Calculated properties

## Sr₄BiTe₂Br (I4/mmm), (100) facet, 16.4 Å thick layer
MACE-MPA-0+D3(BJ) (machine-learned potential) results
surface energy: 0.48 J/m²

## LaAgAl4Ge2 (R-3m)
mBEEF results
remark: doubtful: it includes the strain energy of another functional's geometry
formation energy: -0.36 eV per atom

## MgHg₃Zn₂S₆ (Cm), As_{S} (next to 2 Hg and 2 Zn), 1 in every 18 substituted
r2SCAN results
lattice constant a: 15.08 Å
lattice constant b: 4.022 Å
lattice constant c: 9.561 Å
mean distance from the doped site to its 4 nearest neighbours: 2.505 Å
change in volume per atom: 0.677 %

## TiMoC (I4₁md)
PBEsol results
density of states within about 0.2 eV of the Fermi level: 0.709 states/eV per atom
shear modulus (Hill average): 83.21 GPa
Young's modulus (Hill average): 220.5 GPa
elastic constant C11: 458.3 GPa
elastic constant C12: 142.4 GPa
elastic constant C13: 112.7 GPa

## Na2BeGeCl6 (R3)
PBEsol results
bulk modulus: 16 GPa

## SrLa₃Au₄ (P4/mmm), neutral V_{La} (site 1 of 3), 32-atom simulation cell
AM05 results
density of states within about 0.4 eV of the Fermi level: 0.805 states/eV per atom

## Sc₅NO₅ (C2/m), (100) facet, 4.7 Å thick layer
HSE06 results
work function: 1.99 eV

## Nb₃Ag₂ (I4/mmm)
PET-MAD-S 1.6 (machine-learned potential) results
bulk modulus: 139 GPa

## LaIrSbO₆ (P312)
PBEsol results
lowest optical phonon at the zone centre (negative if imaginary): 117.2 cm⁻¹

## TiS₂I₂ (C2/m), two-dimensional (2D) nanosheet, 2-layer-thick film
r2SCAN+D3(BJ) results
electron affinity: 5.08 eV

## Ba₂CdP₂ (Cmc2₁), (100) facet, 8.9 Å thick layer
optPBE-vdW results
remark: doubtful: it includes the strain energy of another functional's geometry
surface energy: 0.86 J/m²

## spinel magnesium orthogermanate, Cd_{Ge}, 1 in every 8 substituted
LDA results
net spin moment of the cell: 1.996 μB
largest spin moment on one atom: 0.244 μB

## MgPb₄Se₅ (C2/m)
PBEsol results
formation energy: -0.66 eV per atom

## TiPdGe (P-6m2)
r2SCAN results
lattice constant a: 4.283 Å
lattice constant c: 2.903 Å

## Ga₅Sb₃Se₃ (Pmm2)
PET-OMat-S (machine-learned potential) results
bulk modulus: 31 GPa

## In₃AsSb₂ (P4̄m2), Sn_{In} (site 3 of 4), 1 in every 12 substituted
PBEsol results
remark: doubtful
substitution energy: 0.54 eV